subsurface N interstitial at the Sc-terminated ScSi(010) surface, axes c < a < b, the most weakly bound atom of an adsorbed layer of 10.3 N atoms/nm² (6 per cell), with the others left on the surface, most stable site 2.15 to 4.3 Å deep | rev-vdW-DF2 (remark: a host atom moved far off its site) | largest displacement of a host atom (in the cell, from all its N atoms together) 1.95 Å | strain energy of the host lattice (in the cell, from all its N atoms together) 5.40 eV
transition-state structure for P diffusing into CoSi2(110) (Co/Si termination), 1.2 P/nm², most stable surface site ↔ most stable subsurface site within the top 2.15 Å | rev-vdW-DF2 (remark: the saddle leads to a state with a displaced host atom) | largest displacement of a host atom 0.45 Å | strain energy of the host lattice 1.49 eV